Na2Au2PbGe (space group Cm) (+3% biaxial strain in the (001) plane) was studied in DFT-PBE, where its density of states within about 0.2 eV of the Fermi level equals 0.283 states/eV per atom, its energy relative to the unstrained cell equals 7.259 meV/atom and its mean in-plane stress, positive in tension equals 1.535 GPa.
Within DFT-PBE, ordered Zr0.5Hf0.5C (space group P4/mmm) (on the lattice of ZrTiC2) is found to have a density of states within about 0.2 eV of the Fermi level of 0.138 states/eV per atom, a shear modulus (Hill average) of 207.5 GPa, a Young's modulus (Hill average) of 512.5 GPa, an elastic constant C11 of 580.7 GPa, an elastic constant C12 of 235.5 GPa and an elastic constant C13 of 142.1 GPa.
Within DFT-PBEsol, TaNiSi (space group F-43m) is found to have a density of states within about 0.2 eV of the Fermi level of 0.716 states/eV per atom, a mean Fermi velocity of 3.877 10⁵ m/s, a shear modulus (Hill average) of 78.88 GPa, a Young's modulus (Hill average) of 209.4 GPa, an elastic constant C11 of 304.5 GPa and an elastic constant C12 of 151.6 GPa.
Within BLYP, hcp yttrium (space group P6_3/mmc) (+1.5% uniaxial strain along [11-20]) is found to have a density of states within about 0.2 eV of the Fermi level of 2.042 states/eV per atom, a mean Fermi velocity of 2.508 10⁵ m/s, an energy relative to the unstrained cell of 1.245 meV/atom and a uniaxial stress, positive in tension of 0.853 GPa.
Within WC, Pb3Ge2Si (space group P3m1) is found to have a density of states within about 0.2 eV of the Fermi level of 0.161 states/eV per atom.
ZrTi2Ta2N5 (space group R3m) was studied in LAK, where its density of states within about 0.2 eV of the Fermi level equals 0.408 states/eV per atom.
TiS2 (space group P-3m1) (+1.2% biaxial strain in the (0001) plane) was studied in LDA (VWN) (remark: doubtful), where its density of states within about 0.2 eV of the Fermi level equals 0.193 states/eV per atom.
Ni5Ge3 (space group Cmmm) was studied in DFT-PBEsol, where its density of states within about 0.2 eV of the Fermi level equals 0.526 states/eV per atom.
hcp Fe (space group P63/mmc) was studied in r2SCAN+rVV10, where its density of states within about 0.2 eV of the Fermi level equals 1.162 states/eV per atom and its mean Fermi velocity equals 3.837 10⁵ m/s.
Within DFT-PBEsol, Co2NiAg (space group P3m1) (+1% uniaxial strain along [0001]) is found to have a density of states within about 0.2 eV of the Fermi level of 1.074 states/eV per atom, a spin polarisation near the Fermi level of -69.52 %, a largest spin moment on one atom of 1.685 μB, an energy relative to the unstrained cell of 0.909 meV/atom and a uniaxial stress, positive in tension of 2.449 GPa.
ordered TiSi0.5Ge0.5 (space group Pmmm) was studied in DFT-PBEsol, where its density of states within about 0.2 eV of the Fermi level equals 0.621 states/eV per atom.
Within DFT-r2SCAN, a sheet of NbTe2 is found to have a density of states within about 0.2 eV of the Fermi level of 0.992 states/eV per atom.